DFT results

At the SevenNet-l3i5 (machine-learned potential) level, CrTi<sub>4</sub> (I4/m, no. 87) shows an incompressibility of 108 GPa.